Computed values

With r²SCAN+rVV10, we obtain for tetragonal (P42/nmc) HfO2 with Sr on 3.12% of the cation sites, compensating vacancies on 1.56% of the O sites and uncompensated vacancies on 3.12% of the O sites (stress-free, one quasi-random Hf31SrO61 cell) (remark: the tetragonal cell is distorted, and is tetragonal only on average) an ECN(Sr) of 7.5, a mean bond length of strontium atoms of 2.518 Å, an ECN(Hf) of 6.5, a mean bond length of hafnium atoms of 2.133 Å, an ECN(O) of 3.4 and a mean bond length of oxygen atoms of 2.136 Å.